H-terminated Si(100)-(2×1), one H per surface dimer atom, reaction RuCp2 → Ru(C5H5)* + C5H5* (with further changes of bonds, opening one of the surface's Si-Si bonds; RuCp2 = bis(cyclopentadienyl)ruthenium), 1.18 nm² periodic slab model by r2SCAN+rVV10 (remark: this method missed its lab check on barriers; a higher saddle may lie on the way; other bonds change too; the saddle covers only part of the step) => activation barrier from the adsorbed state 2.46 eV, ΔE‡ relative to the separated reactants 1.90 eV
SiO2(0001) (α-quartz) with a surface hydroxyl density of 9.7 nm⁻² in the form of geminal silanols, etch step (*O)2Si(OH)2 + FNO(g) → (*O)2SiF(OH) + OH(NO)(g) (FNO replacing OH), in-plane supercell area: 1.44 nm2 by HSE06-D3(BJ)//r2SCAN+rVV10 (remark: r2SCAN+rVV10 missed its lab check on barriers; a lower path may exist) => activation energy from the adsorbed state 0.61 eV, saddle-point energy relative to the separated reactants 0.42 eV, activation energy of the reverse reaction, measured from the adsorbed products 1.04 eV, maximum energy climb along the path through desorption, from any state to a later one 0.64 eV